First-principles data

Formula  Theory  Remark  Result
Al0.625Ga0.375N/Al0.9375Ga0.0625N heterostructure, coherently strained to (10−10)-oriented Al0.9375Ga0.0625N  HSE06+SOC  this method failed a lab check: barrier for holes  hole barrier from the first layer into the second 0.321 eV
PtTa on an a-Al2O3 substrate  r2SCAN meta-GGA  a learned potential made the glass  work function of the parted electrode 4.354 eV; unrelaxed work of separation 2.452 J/m²
NaSbO3/LaAl0.75Ga0.25O3 on SrTiO3(001)  a dielectric-dependent hybrid+SOC  -  hole barrier from the first layer into the second -0.817 eV; calculated first layer's gap 3.315 eV; calculated second layer's gap 5.483 eV
β-Al0.75Ga1.25O3/β-Al1.25In0.25Ga0.5O3 on β-Ga2O3(−201)  a dielectric-dependent hybrid+SOC  this method failed a lab check: barrier for holes  hole barrier from the first layer into the second 0.022 eV
Cu2GeS3(010) (Cc) on SnSe(100) (Pnma)  r2SCAN+rVV10 with HSE06 band edges  -  valence offset (film less substrate) 0.01 eV; conduction offset (film less substrate) 0.25 eV
ScCu2Ga on InGaAs2(001)  r2SCAN with HSE06 band edges  this method failed its lab check  electron barrier -0.36 eV; hole barrier 0.88 eV
a-Si0.9Al0.1O1.95 on top of ML WS2  r2SCAN meta-GGA  a learned potential made the glass; this method failed its lab check  insulator density 2.259 g/cm³; insulator's optical permittivity 2.162
SbI3/GaSe vdW heterojunction  r2SCAN+rVV10  -  binding energy 10.28 meV/Å²; spacing 3.721 Å; interface dipole -0.01 eV